Relaxed structures from a DFT study of the ligand transfer F* + AlF(CH3)2 → CH3* + AlF2(CH3), which hands CH3 to a top Zn atom (originally bonded to 4 F and 1 O) on fluorinated wurtzite ZnO(10-10), with 11.9 F per nm²

They can include metastable forms and reference structures, such as a clean host or a free molecule. Learned potentials proposed many of the starting structures, and made any amorphous part.

A slab (1 Al, 2 C, 33 F, 6 H, 48 O and 64 Zn atoms), relaxed in r2SCAN+rVV10 with the first 72 atoms held:
154
Lattice="12.232 0 0 -5.4269 10.9622 0 0 0 30" pbc="T T F"
F 7.604 2.604 6
F 3.189 5.344 6
F -1.225 8.085 6
F 6.592 10.825 6
F 5.708 0.108 6.566
F 1.293 2.848 6.566
F 9.11 5.589 6.566
F 4.696 8.329 6.566
Zn 0.763 1.065 7.164
Zn 8.58 3.806 7.164
Zn 4.166 6.546 7.164
Zn -0.249 9.287 7.164
Zn 6.806 1.475 7.353
Zn 2.391 4.216 7.353
Zn -2.023 6.957 7.353
Zn 5.794 9.697 7.353
O 2.419 0.333 7.753
O 10.237 3.073 7.753
O 5.822 5.814 7.753
O 1.407 8.554 7.753
F 8.484 0.379 7.923
F 4.069 3.119 7.923
F -0.345 5.86 7.923
F 7.472 8.6 7.923
O 11.643 0.29 8.563
Zn 10.093 1.431 8.645
O 7.228 3.031 8.563
Zn 5.678 4.171 8.645
O 2.813 5.771 8.563
Zn 1.264 6.912 8.645
O -1.601 8.512 8.563
Zn -3.151 9.652 8.645
Zn 3.641 1.34 8.679
Zn -0.774 4.081 8.679
Zn 7.043 6.822 8.679
Zn 2.629 9.562 8.679
F 5.519 0.695 8.988
F 1.105 3.436 8.988
F 8.922 6.176 8.988
F 4.507 8.917 8.988
Zn 12.2 0.006 10.413
Zn 7.785 2.747 10.413
Zn 3.371 5.487 10.413
Zn -1.044 8.228 10.413
O 9.46 1.704 10.505
O 5.045 4.444 10.505
O 0.63 7.185 10.505
O -3.784 9.925 10.505
O 3.331 1.725 10.573
O -1.083 4.466 10.573
O 6.734 7.206 10.573
O 2.319 9.947 10.573
Zn 6.114 0.017 10.766
Zn 1.699 2.757 10.766
Zn -2.716 5.498 10.766
Zn 5.102 8.238 10.766
Zn 9.171 0.023 11.44
Zn 10.832 2.724 11.447
Zn 4.756 2.763 11.44
Zn 0.342 5.504 11.44
Zn 6.417 5.465 11.447
Zn -4.073 8.244 11.44
Zn 2.002 8.205 11.447
Zn -2.412 10.946 11.447
O 0.27 1.677 11.48
O 6.446 1.766 11.519
O 8.087 4.417 11.48
O 2.031 4.507 11.519
O -2.384 7.247 11.519
O 3.673 7.158 11.48
O -0.742 9.898 11.48
O 5.433 9.988 11.519
O 2.483 0.292 13.346
O 8.66 0.392 13.31
O 10.305 3.033 13.346
O 4.247 3.134 13.307
Zn 8.609 4.043 13.335
O 5.881 5.773 13.341
O -0.158 5.874 13.318
Zn 4.197 6.803 13.346
O 1.473 8.516 13.34
O 7.67 8.615 13.311
Zn -0.215 9.546 13.348
Zn 0.804 1.334 13.351
Zn 6.984 1.413 13.374
Zn 2.566 4.152 13.379
Zn -1.844 6.895 13.38
Zn 5.99 9.628 13.368
Zn 7.326 6.857 14.03
Zn 2.908 9.6 14.04
Zn 3.907 1.384 14.054
Zn -0.506 4.126 14.063
O 5.548 0.347 14.199
O 1.13 3.089 14.226
O 8.947 5.797 14.164
O 4.543 8.564 14.192
O 11.67 0.338 14.317
O 7.261 3.069 14.348
O 2.843 5.818 14.341
O -1.536 8.546 14.35
Zn 9.998 1.367 14.42
Zn 5.583 4.108 14.424
Zn 1.169 6.862 14.428
Zn -3.216 9.577 14.441
F 3.324 2.078 15.834
F -1.124 4.84 15.842
F 6.718 7.519 15.807
F 2.286 10.198 15.842
Zn 1.441 2.731 16.13
Zn 9.186 5.429 16.067
Zn 4.861 8.181 16.079
Zn 0.41 10.915 16.082
Zn 0.08 0.064 16.159
Zn 7.893 2.784 16.204
Zn 3.48 5.527 16.192
O 9.443 1.64 16.273
O 5.027 4.386 16.275
O 0.659 7.165 16.306
Zn -0.976 8.231 16.26
O -3.807 9.899 16.27
F -2.753 7.298 16.572
F 6.284 1.713 16.884
F 1.833 4.524 16.892
F 5.276 9.954 16.871
O -0.807 9.931 17.031
O 0.245 1.693 17.055
O 8.039 4.432 17.086
O 3.669 7.184 17.053
Zn 0.112 5.604 17.434
Zn 9.046 0.096 17.469
Zn 4.618 2.818 17.475
Zn 2.029 7.998 17.531
Zn 7.967 8.333 17.455
Zn 10.825 2.393 17.677
Zn 6.376 5.168 17.666
Zn -2.451 10.643 17.672
F 6.878 6.959 18.249
F 3.509 1.463 18.262
F -0.764 4.112 18.277
F 2.544 9.705 18.283
F -1.117 6.885 18.489
F 9.849 1.202 18.839
F 5.429 3.938 18.827
F -3.408 9.405 18.82
F 1.299 6.782 18.995
H 0.173 9.755 19.372
Al -0.184 7.26 19.968
C -0.144 9.182 20.248
H -1.149 9.535 20.51
H -0.363 4.881 20.894
H 0.516 9.464 21.074
C -0.482 5.888 21.302
H -1.495 5.945 21.712
H 0.205 5.98 22.147

A slab (1 Al, 2 C, 33 F, 6 H, 48 O and 64 Zn atoms), relaxed in r2SCAN+rVV10 with the first 72 atoms held:
154
Lattice="12.232 0 0 -5.4269 10.9622 0 0 0 30" pbc="T T F"
F 7.604 2.604 6
F 3.189 5.344 6
F -1.225 8.085 6
F 6.592 10.825 6
F 5.708 0.108 6.566
F 1.293 2.848 6.566
F 9.11 5.589 6.566
F 4.696 8.329 6.566
Zn 0.763 1.065 7.164
Zn 8.58 3.806 7.164
Zn 4.166 6.546 7.164
Zn -0.249 9.287 7.164
Zn 6.806 1.475 7.353
Zn 2.391 4.216 7.353
Zn -2.023 6.957 7.353
Zn 5.794 9.697 7.353
O 2.419 0.333 7.753
O 10.237 3.073 7.753
O 5.822 5.814 7.753
O 1.407 8.554 7.753
F 8.484 0.379 7.923
F 4.069 3.119 7.923
F -0.345 5.86 7.923
F 7.472 8.6 7.923
O 11.643 0.29 8.563
Zn 10.093 1.431 8.645
O 7.228 3.031 8.563
Zn 5.678 4.171 8.645
O 2.813 5.771 8.563
Zn 1.264 6.912 8.645
O -1.601 8.512 8.563
Zn -3.151 9.652 8.645
Zn 3.641 1.34 8.679
Zn -0.774 4.081 8.679
Zn 7.043 6.822 8.679
Zn 2.629 9.562 8.679
F 5.519 0.695 8.988
F 1.105 3.436 8.988
F 8.922 6.176 8.988
F 4.507 8.917 8.988
Zn 12.2 0.006 10.413
Zn 7.785 2.747 10.413
Zn 3.371 5.487 10.413
Zn -1.044 8.228 10.413
O 9.46 1.704 10.505
O 5.045 4.444 10.505
O 0.63 7.185 10.505
O -3.784 9.925 10.505
O 3.331 1.725 10.573
O -1.083 4.466 10.573
O 6.734 7.206 10.573
O 2.319 9.947 10.573
Zn 6.114 0.017 10.766
Zn 1.699 2.757 10.766
Zn -2.716 5.498 10.766
Zn 5.102 8.238 10.766
Zn 9.171 0.023 11.44
Zn 10.832 2.724 11.447
Zn 4.756 2.763 11.44
Zn 0.342 5.504 11.44
Zn 6.417 5.465 11.447
Zn -4.073 8.244 11.44
Zn 2.002 8.205 11.447
Zn -2.412 10.946 11.447
O 0.27 1.677 11.48
O 6.446 1.766 11.519
O 8.087 4.417 11.48
O 2.031 4.507 11.519
O -2.384 7.247 11.519
O 3.673 7.158 11.48
O -0.742 9.898 11.48
O 5.433 9.988 11.519
O 2.482 0.291 13.347
O 8.661 0.392 13.31
O 10.305 3.032 13.347
O 4.247 3.133 13.307
Zn 8.61 4.044 13.335
O 5.881 5.772 13.34
O -0.158 5.874 13.318
Zn 4.197 6.802 13.345
O 1.474 8.516 13.34
O 7.67 8.614 13.312
Zn -0.214 9.547 13.349
Zn 0.804 1.334 13.35
Zn 6.985 1.413 13.373
Zn 2.566 4.152 13.379
Zn -1.844 6.895 13.38
Zn 5.991 9.628 13.368
Zn 7.325 6.857 14.031
Zn 2.909 9.6 14.04
Zn 3.908 1.382 14.054
Zn -0.506 4.126 14.063
O 5.55 0.347 14.199
O 1.13 3.088 14.225
O 8.947 5.797 14.165
O 4.544 8.563 14.192
O 11.67 0.338 14.317
O 7.262 3.069 14.348
O 2.843 5.818 14.341
O -1.536 8.546 14.349
Zn 9.996 1.367 14.421
Zn 5.584 4.106 14.423
Zn 1.169 6.861 14.428
Zn -3.216 9.576 14.44
F 3.323 2.075 15.833
F -1.123 4.84 15.841
F 6.719 7.508 15.812
F 2.288 10.198 15.842
Zn 1.441 2.728 16.128
Zn 9.187 5.43 16.068
Zn 4.862 8.178 16.077
Zn 0.414 10.92 16.084
Zn 0.078 0.06 16.158
Zn 7.895 2.786 16.205
Zn 3.481 5.525 16.191
O 9.443 1.639 16.276
O 5.029 4.385 16.272
O 0.659 7.165 16.307
Zn -0.972 8.236 16.259
O -3.809 9.895 16.27
F -2.745 7.297 16.577
F 6.285 1.717 16.888
F 1.832 4.522 16.888
F 5.275 9.951 16.869
O -0.809 9.938 17.027
O 0.25 1.688 17.057
O 8.037 4.434 17.086
O 3.673 7.18 17.054
Zn 0.111 5.601 17.433
Zn 9.045 0.091 17.471
Zn 4.617 2.822 17.476
Zn 2.032 7.992 17.532
Zn 7.974 8.332 17.46
Zn 10.829 2.387 17.677
Zn 6.375 5.173 17.666
Zn -2.454 10.65 17.666
F 3.51 1.467 18.264
F -0.766 4.107 18.275
F 6.89 6.959 18.257
F 2.539 9.701 18.283
F -1.107 6.881 18.5
F 9.862 1.188 18.839
F 5.412 3.956 18.828
F -3.391 9.402 18.82
F 1.311 6.757 18.99
H 0.098 9.75 19.354
Al -0.161 7.248 19.971
C -0.081 9.167 20.261
H -1.032 9.516 20.679
H -0.37 4.874 20.907
H 0.696 9.441 20.981
C -0.469 5.885 21.313
H -1.478 5.961 21.73
H 0.226 5.97 22.152

A slab (1 Al, 2 C, 33 F, 6 H, 48 O and 64 Zn atoms), relaxed in r2SCAN+rVV10 with the first 72 atoms held:
154
Lattice="12.232 0 0 -5.4269 10.9622 0 0 0 30" pbc="T T F"
F 7.604 2.604 6
F 3.189 5.344 6
F -1.225 8.085 6
F 6.592 10.825 6
F 5.708 0.108 6.566
F 1.293 2.848 6.566
F 9.11 5.589 6.566
F 4.696 8.329 6.566
Zn 0.763 1.065 7.164
Zn 8.58 3.806 7.164
Zn 4.166 6.546 7.164
Zn -0.249 9.287 7.164
Zn 6.806 1.475 7.353
Zn 2.391 4.216 7.353
Zn -2.023 6.957 7.353
Zn 5.794 9.697 7.353
O 2.419 0.333 7.753
O 10.237 3.073 7.753
O 5.822 5.814 7.753
O 1.407 8.554 7.753
F 8.484 0.379 7.923
F 4.069 3.119 7.923
F -0.345 5.86 7.923
F 7.472 8.6 7.923
O 11.643 0.29 8.563
Zn 10.093 1.431 8.645
O 7.228 3.031 8.563
Zn 5.678 4.171 8.645
O 2.813 5.771 8.563
Zn 1.264 6.912 8.645
O -1.601 8.512 8.563
Zn -3.151 9.652 8.645
Zn 3.641 1.34 8.679
Zn -0.774 4.081 8.679
Zn 7.043 6.822 8.679
Zn 2.629 9.562 8.679
F 5.519 0.695 8.988
F 1.105 3.436 8.988
F 8.922 6.176 8.988
F 4.507 8.917 8.988
Zn 12.2 0.006 10.413
Zn 7.785 2.747 10.413
Zn 3.371 5.487 10.413
Zn -1.044 8.228 10.413
O 9.46 1.704 10.505
O 5.045 4.444 10.505
O 0.63 7.185 10.505
O -3.784 9.925 10.505
O 3.331 1.725 10.573
O -1.083 4.466 10.573
O 6.734 7.206 10.573
O 2.319 9.947 10.573
Zn 6.114 0.017 10.766
Zn 1.699 2.757 10.766
Zn -2.716 5.498 10.766
Zn 5.102 8.238 10.766
Zn 9.171 0.023 11.44
Zn 10.832 2.724 11.447
Zn 4.756 2.763 11.44
Zn 0.342 5.504 11.44
Zn 6.417 5.465 11.447
Zn -4.073 8.244 11.44
Zn 2.002 8.205 11.447
Zn -2.412 10.946 11.447
O 0.27 1.677 11.48
O 6.446 1.766 11.519
O 8.087 4.417 11.48
O 2.031 4.507 11.519
O -2.384 7.247 11.519
O 3.673 7.158 11.48
O -0.742 9.898 11.48
O 5.433 9.988 11.519
O 2.491 0.283 13.345
O 8.658 0.369 13.328
Zn 0.81 1.313 13.336
O 10.291 3.03 13.34
O 4.259 3.141 13.307
Zn 8.612 4.073 13.347
O 5.879 5.779 13.339
O -0.162 5.86 13.315
O 1.464 8.496 13.339
O 7.658 8.612 13.311
Zn -0.21 9.544 13.348
Zn 7.003 1.429 13.366
Zn 2.583 4.165 13.375
Zn 4.195 6.817 13.352
Zn -1.837 6.89 13.375
Zn 5.974 9.621 13.375
Zn 3.93 1.376 14.021
Zn -0.489 4.099 14.033
Zn 7.31 6.865 14.053
Zn 2.882 9.586 14.079
O 5.572 0.35 14.17
O 1.151 3.071 14.187
O 8.95 5.825 14.2
O 4.536 8.568 14.223
O 11.671 0.339 14.311
O 2.841 5.828 14.344
O -1.543 8.54 14.341
Zn 10 1.363 14.411
O 7.268 3.082 14.351
Zn 5.584 4.12 14.435
Zn 1.155 6.851 14.442
Zn -3.218 9.571 14.433
F 3.378 2.056 15.809
F -1.107 4.747 15.818
F 6.687 7.479 15.839
F 2.158 10.008 15.892
Zn 5.832 0.02 16.073
Zn 1.494 2.673 16.068
Zn 9.249 5.462 16.091
Zn 4.838 8.2 16.127
Zn 0.081 0.059 16.151
Zn 7.917 2.806 16.202
Zn 3.483 5.578 16.207
Zn -0.933 8.311 16.239
O 9.46 1.645 16.275
O 5.031 4.434 16.282
O 0.592 7.125 16.319
O -3.836 9.855 16.256
F 1.89 4.456 16.817
F -2.587 7.254 16.817
F 6.29 1.76 16.88
O -0.92 10.047 16.915
F 5.325 9.957 16.891
O 0.274 1.702 17.033
O 3.554 7.25 17.047
O 8.072 4.455 17.074
Zn 0.219 5.524 17.382
Zn 4.611 2.864 17.476
Zn 8.003 8.334 17.492
Zn 9.17 0.19 17.55
Zn 10.88 2.473 17.639
Zn 1.976 8.153 17.55
Zn -2.52 10.727 17.646
Zn 6.416 5.181 17.67
F 3.45 1.546 18.253
F -0.871 4.22 18.258
F 6.916 6.967 18.279
F 2.796 9.789 18.349
F 5.464 3.953 18.826
F 0.536 8.492 18.835
F -3.45 9.509 18.826
F 9.961 1.342 18.883
F 1.181 6.088 19.023
H -1.975 6.463 19.036
C -1.6 6.766 20.021
Al 0.292 7.245 20.08
H -2.214 7.618 20.331
H -1.834 5.935 20.693
H 2.35 8.008 21.382
C 1.355 7.639 21.651
H 1.499 6.762 22.287
H 0.892 8.409 22.274

A slab (1 C, 31 F, 3 H, 48 O and 64 Zn atoms), relaxed in r2SCAN+rVV10 with the first 72 atoms held:
147
Lattice="12.232 0 0 -5.4269 10.9622 0 0 0 30" pbc="T T F"
F 7.604 2.604 6
F 3.189 5.344 6
F -1.225 8.085 6
F 6.592 10.825 6
F 5.708 0.108 6.566
F 1.293 2.848 6.566
F 9.11 5.589 6.566
F 4.696 8.329 6.566
Zn 0.763 1.065 7.164
Zn 8.58 3.806 7.164
Zn 4.166 6.546 7.164
Zn -0.249 9.287 7.164
Zn 6.806 1.475 7.353
Zn 2.391 4.216 7.353
Zn -2.023 6.957 7.353
Zn 5.794 9.697 7.353
O 2.419 0.333 7.753
O 10.237 3.073 7.753
O 5.822 5.814 7.753
O 1.407 8.554 7.753
F 8.484 0.379 7.923
F 4.069 3.119 7.923
F -0.345 5.86 7.923
F 7.472 8.6 7.923
O 11.643 0.29 8.563
Zn 10.093 1.431 8.645
O 7.228 3.031 8.563
Zn 5.678 4.171 8.645
O 2.813 5.771 8.563
Zn 1.264 6.912 8.645
O -1.601 8.512 8.563
Zn -3.151 9.652 8.645
Zn 3.641 1.34 8.679
Zn -0.774 4.081 8.679
Zn 7.043 6.822 8.679
Zn 2.629 9.562 8.679
F 5.519 0.695 8.988
F 1.105 3.436 8.988
F 8.922 6.176 8.988
F 4.507 8.917 8.988
Zn 12.2 0.006 10.413
Zn 7.785 2.747 10.413
Zn 3.371 5.487 10.413
Zn -1.044 8.228 10.413
O 9.46 1.704 10.505
O 5.045 4.444 10.505
O 0.63 7.185 10.505
O -3.784 9.925 10.505
O 3.331 1.725 10.573
O -1.083 4.466 10.573
O 6.734 7.206 10.573
O 2.319 9.947 10.573
Zn 6.114 0.017 10.766
Zn 1.699 2.757 10.766
Zn -2.716 5.498 10.766
Zn 5.102 8.238 10.766
Zn 9.171 0.023 11.44
Zn 10.832 2.724 11.447
Zn 4.756 2.763 11.44
Zn 0.342 5.504 11.44
Zn 6.417 5.465 11.447
Zn -4.073 8.244 11.44
Zn 2.002 8.205 11.447
Zn -2.412 10.946 11.447
O 0.27 1.677 11.48
O 6.446 1.766 11.519
O 8.087 4.417 11.48
O 2.031 4.507 11.519
O -2.384 7.247 11.519
O 3.673 7.158 11.48
O -0.742 9.898 11.48
O 5.433 9.988 11.519
O 2.481 0.298 13.343
O 8.666 0.39 13.305
Zn 0.795 1.33 13.348
O 10.301 3.036 13.339
O 4.252 3.128 13.308
Zn 8.619 4.071 13.348
O 5.888 5.78 13.343
O -0.167 5.869 13.304
Zn 4.204 6.811 13.346
O 1.469 8.519 13.339
O 7.648 8.608 13.31
Zn -0.217 9.549 13.347
Zn 6.985 1.405 13.376
Zn 2.573 4.145 13.372
Zn -1.844 6.889 13.376
Zn 5.969 9.626 13.379
Zn 3.913 1.379 14.058
Zn -0.503 4.122 14.061
Zn 7.322 6.858 14.066
Zn 2.898 9.603 14.051
O 5.548 0.339 14.216
O 1.137 3.082 14.214
O 8.957 5.82 14.222
O 4.531 8.561 14.224
O 11.676 0.332 14.335
O 7.27 3.07 14.334
O 2.852 5.811 14.331
O -1.572 8.558 14.333
Zn 9.999 1.371 14.416
Zn 5.595 4.105 14.408
Zn 1.17 6.844 14.411
Zn -3.249 9.592 14.417
F 3.32 2.067 15.834
F -1.082 4.759 15.841
F 6.704 7.533 15.84
F 2.32 10.314 15.821
Zn 1.425 2.724 16.112
Zn 9.299 5.43 16.116
Zn 4.811 8.185 16.123
Zn 0.43 10.913 16.111
Zn 0.075 0.063 16.189
Zn 7.907 2.794 16.187
Zn 3.504 5.523 16.169
O 0.616 7.135 16.25
Zn -0.928 8.276 16.182
O 9.46 1.658 16.268
O 5.052 4.387 16.261
O -3.806 9.876 16.268
F 6.291 1.729 16.885
F 1.9 4.476 16.914
F -2.546 7.221 16.885
F 5.277 9.951 16.89
O 0.239 1.706 17.075
O 8.073 4.441 17.069
O 3.632 7.155 17.088
O -0.788 9.926 17.066
Zn 9.034 0.09 17.468
Zn 4.62 2.824 17.455
Zn 8.012 8.307 17.458
Zn 10.814 2.46 17.644
Zn 6.406 5.159 17.644
Zn 0.334 5.666 17.615
Zn -2.453 10.652 17.643
Zn 1.951 7.784 17.721
F 2.537 9.634 18.22
F 3.523 1.463 18.261
F -0.812 4.227 18.263
F 6.932 6.936 18.266
F 9.841 1.236 18.81
F 5.432 3.948 18.813
F -3.39 9.417 18.819
C 0.949 6.75 19.321
H -0.083 6.662 19.681
H 1.222 7.743 19.719
H 1.568 6.032 19.861

A molecule (1 Al, 1 C, 2 F and 3 H atoms), relaxed in r2SCAN+rVV10:
7
pbc="F F F"
F -0.786 -1.852 -1.208
Al 0.234 -0.649 -0.75
F 1.666 -0.574 -1.55
C -0.213 0.585 0.653
H 0.094 0.186 1.624
H 0.293 1.542 0.525
H -1.288 0.762 0.706

A slab (1 Al, 2 C, 33 F, 6 H, 48 O and 64 Zn atoms), relaxed in r2SCAN+rVV10 with the first 72 atoms held:
154
Lattice="12.232 0 0 -5.4269 10.9622 0 0 0 30" pbc="T T F"
F 7.604 2.604 6
F 3.189 5.344 6
F -1.225 8.085 6
F 6.592 10.825 6
F 5.708 0.108 6.566
F 1.293 2.848 6.566
F 9.11 5.589 6.566
F 4.696 8.329 6.566
Zn 0.763 1.065 7.164
Zn 8.58 3.806 7.164
Zn 4.166 6.546 7.164
Zn -0.249 9.287 7.164
Zn 6.806 1.475 7.353
Zn 2.391 4.216 7.353
Zn -2.023 6.957 7.353
Zn 5.794 9.697 7.353
O 2.419 0.333 7.753
O 10.237 3.073 7.753
O 5.822 5.814 7.753
O 1.407 8.554 7.753
F 8.484 0.379 7.923
F 4.069 3.119 7.923
F -0.345 5.86 7.923
F 7.472 8.6 7.923
O 11.643 0.29 8.563
Zn 10.093 1.431 8.645
O 7.228 3.031 8.563
Zn 5.678 4.171 8.645
O 2.813 5.771 8.563
Zn 1.264 6.912 8.645
O -1.601 8.512 8.563
Zn -3.151 9.652 8.645
Zn 3.641 1.34 8.679
Zn -0.774 4.081 8.679
Zn 7.043 6.822 8.679
Zn 2.629 9.562 8.679
F 5.519 0.695 8.988
F 1.105 3.436 8.988
F 8.922 6.176 8.988
F 4.507 8.917 8.988
Zn 12.2 0.006 10.413
Zn 7.785 2.747 10.413
Zn 3.371 5.487 10.413
Zn -1.044 8.228 10.413
O 9.46 1.704 10.505
O 5.045 4.444 10.505
O 0.63 7.185 10.505
O -3.784 9.925 10.505
O 3.331 1.725 10.573
O -1.083 4.466 10.573
O 6.734 7.206 10.573
O 2.319 9.947 10.573
Zn 6.114 0.017 10.766
Zn 1.699 2.757 10.766
Zn -2.716 5.498 10.766
Zn 5.102 8.238 10.766
Zn 9.171 0.023 11.44
Zn 10.832 2.724 11.447
Zn 4.756 2.763 11.44
Zn 0.342 5.504 11.44
Zn 6.417 5.465 11.447
Zn -4.073 8.244 11.44
Zn 2.002 8.205 11.447
Zn -2.412 10.946 11.447
O 0.27 1.677 11.48
O 6.446 1.766 11.519
O 8.087 4.417 11.48
O 2.031 4.507 11.519
O -2.384 7.247 11.519
O 3.673 7.158 11.48
O -0.742 9.898 11.48
O 5.433 9.988 11.519
O 2.48 0.306 13.329
O 8.665 0.376 13.318
Zn 0.802 1.348 13.346
O 10.299 3.007 13.335
O 4.24 3.127 13.3
Zn 8.642 4.052 13.336
O -0.205 5.812 13.307
O 5.873 5.766 13.322
Zn 4.197 6.805 13.331
O 7.642 8.619 13.314
Zn -0.18 9.582 13.343
Zn 7.021 1.445 13.386
Zn 2.559 4.148 13.374
Zn -1.834 6.907 13.382
O 1.474 8.491 13.362
Zn 5.956 9.635 13.382
Zn 7.326 6.85 14
Zn 3.921 1.368 14.051
Zn -0.536 4.093 14.12
Zn 2.879 9.605 14.086
O 5.587 0.374 14.209
O 1.137 3.094 14.238
O 8.955 5.803 14.191
O 4.517 8.543 14.238
O 11.642 0.365 14.282
O 2.816 5.848 14.319
O -1.516 8.577 14.299
O 7.338 3.084 14.422
Zn 5.63 4.07 14.359
Zn 1.095 6.825 14.431
Zn -3.198 9.577 14.4
Zn 9.962 1.39 14.473
F 3.333 1.963 15.845
F 6.714 7.283 15.821
F -1.323 4.457 15.934
F 2.329 10.278 15.886
Zn 5.904 0.023 16.114
Zn 0.111 0.101 16.085
Zn 1.483 2.722 16.134
Zn 3.474 5.457 16.085
Zn 9.204 5.565 16.094
Zn 4.868 8.109 16.079
O 5.042 4.322 16.172
O 0.36 6.88 16.215
Zn -0.878 8.31 16.21
O -3.765 9.956 16.213
O 9.446 1.648 16.339
Zn 7.956 2.87 16.319
F -2.731 7.449 16.526
F 5.457 9.839 16.722
F 1.951 4.483 16.861
F 6.354 1.775 16.962
O -0.787 9.992 17.001
O 0.349 1.647 17.077
O 7.914 4.635 17.212
O 4.22 6.808 17.25
Zn 9.237 0.003 17.399
Zn 0.028 5.473 17.387
Zn 4.674 2.888 17.477
Zn 6.008 5.569 17.521
Zn 8.019 8.489 17.455
Zn -2.427 10.782 17.576
Zn 11.011 2.292 17.908
F 3.174 9.33 18.149
F -2.109 5.72 18.243
F 3.615 1.534 18.297
F 7.013 7.116 18.294
F -0.194 3.963 18.435
Zn 2.79 7.417 18.384
F 10.357 0.68 18.798
F 9.443 3.157 18.816
F 5.329 4.193 18.764
Al 8.789 4.748 18.815
F -3.329 9.566 18.796
H 0.371 7.281 19.138
H 1.197 5.717 19.491
C 1.308 6.805 19.452
C 7.992 5.247 20.493
H 1.466 7.121 20.486
H 6.975 4.863 20.595
H 7.955 6.328 20.629
H 8.582 4.823 21.311

A slab (1 Al, 2 C, 33 F, 6 H, 48 O and 64 Zn atoms), relaxed in r2SCAN+rVV10 with the first 72 atoms held:
154
Lattice="12.232 0 0 -5.4269 10.9622 0 0 0 30" pbc="T T F"
F 7.604 2.604 6
F 3.189 5.344 6
F -1.225 8.085 6
F 6.592 10.825 6
F 5.708 0.108 6.566
F 1.293 2.848 6.566
F 9.11 5.589 6.566
F 4.696 8.329 6.566
Zn 0.763 1.065 7.164
Zn 8.58 3.806 7.164
Zn 4.166 6.546 7.164
Zn -0.249 9.287 7.164
Zn 6.806 1.475 7.353
Zn 2.391 4.216 7.353
Zn -2.023 6.957 7.353
Zn 5.794 9.697 7.353
O 2.419 0.333 7.753
O 10.237 3.073 7.753
O 5.822 5.814 7.753
O 1.407 8.554 7.753
F 8.484 0.379 7.923
F 4.069 3.119 7.923
F -0.345 5.86 7.923
F 7.472 8.6 7.923
O 11.643 0.29 8.563
Zn 10.093 1.431 8.645
O 7.228 3.031 8.563
Zn 5.678 4.171 8.645
O 2.813 5.771 8.563
Zn 1.264 6.912 8.645
O -1.601 8.512 8.563
Zn -3.151 9.652 8.645
Zn 3.641 1.34 8.679
Zn -0.774 4.081 8.679
Zn 7.043 6.822 8.679
Zn 2.629 9.562 8.679
F 5.519 0.695 8.988
F 1.105 3.436 8.988
F 8.922 6.176 8.988
F 4.507 8.917 8.988
Zn 12.2 0.006 10.413
Zn 7.785 2.747 10.413
Zn 3.371 5.487 10.413
Zn -1.044 8.228 10.413
O 9.46 1.704 10.505
O 5.045 4.444 10.505
O 0.63 7.185 10.505
O -3.784 9.925 10.505
O 3.331 1.725 10.573
O -1.083 4.466 10.573
O 6.734 7.206 10.573
O 2.319 9.947 10.573
Zn 6.114 0.017 10.766
Zn 1.699 2.757 10.766
Zn -2.716 5.498 10.766
Zn 5.102 8.238 10.766
Zn 9.171 0.023 11.44
Zn 10.832 2.724 11.447
Zn 4.756 2.763 11.44
Zn 0.342 5.504 11.44
Zn 6.417 5.465 11.447
Zn -4.073 8.244 11.44
Zn 2.002 8.205 11.447
Zn -2.412 10.946 11.447
O 0.27 1.677 11.48
O 6.446 1.766 11.519
O 8.087 4.417 11.48
O 2.031 4.507 11.519
O -2.384 7.247 11.519
O 3.673 7.158 11.48
O -0.742 9.898 11.48
O 5.433 9.988 11.519
O 2.48 0.305 13.329
O 8.666 0.377 13.318
Zn 0.802 1.348 13.346
O 10.299 3.008 13.335
O 4.24 3.126 13.301
Zn 8.644 4.053 13.336
O -0.205 5.813 13.307
O 5.872 5.766 13.322
Zn 4.197 6.806 13.332
O 7.641 8.619 13.314
Zn -0.181 9.581 13.343
Zn 7.021 1.445 13.386
Zn 2.559 4.148 13.374
Zn -1.834 6.907 13.382
O 1.474 8.491 13.362
Zn 5.955 9.634 13.383
Zn 7.325 6.85 14.001
Zn 3.92 1.367 14.053
Zn -0.534 4.093 14.118
Zn 2.879 9.605 14.086
O 5.587 0.374 14.208
O 1.138 3.094 14.239
O 8.954 5.804 14.191
O 4.516 8.542 14.242
O 11.642 0.365 14.281
O 2.816 5.848 14.32
O -1.516 8.577 14.3
O 7.339 3.084 14.421
Zn 5.631 4.069 14.358
Zn 1.095 6.825 14.431
Zn -3.198 9.577 14.4
Zn 9.963 1.39 14.472
F 3.331 1.958 15.847
F 6.714 7.285 15.822
F -1.323 4.459 15.931
F 2.329 10.285 15.884
Zn 5.903 0.025 16.112
Zn 0.113 0.101 16.083
Zn 1.483 2.722 16.136
Zn 3.476 5.452 16.083
Zn 9.205 5.567 16.093
Zn 4.865 8.11 16.086
O 5.044 4.318 16.171
O 0.36 6.881 16.216
Zn -0.879 8.311 16.212
O -3.763 9.956 16.213
O 9.448 1.65 16.338
Zn 7.958 2.871 16.317
F -2.729 7.45 16.527
F 5.461 9.839 16.721
F 1.952 4.482 16.862
F 6.359 1.773 16.963
O -0.786 9.994 17.001
O 0.348 1.645 17.077
O 7.916 4.636 17.21
O 4.223 6.8 17.252
Zn 9.237 0.001 17.395
Zn 0.026 5.473 17.385
Zn 4.68 2.885 17.478
Zn 6.01 5.569 17.519
Zn 8.019 8.49 17.456
Zn -2.426 10.785 17.576
Zn 11.007 2.289 17.904
F 3.182 9.319 18.129
F -2.109 5.719 18.242
F 3.619 1.536 18.301
F 7.017 7.115 18.296
F -0.196 3.96 18.43
Zn 2.791 7.407 18.383
F 10.351 0.679 18.797
F 9.441 3.156 18.815
F 5.338 4.189 18.763
Al 8.789 4.748 18.814
F -3.327 9.567 18.796
H 0.376 7.325 19.15
H 1.159 5.734 19.477
C 1.3 6.82 19.453
C 7.986 5.249 20.488
H 1.475 7.113 20.491
H 6.949 4.918 20.565
H 8.004 6.328 20.644
H 8.537 4.779 21.309
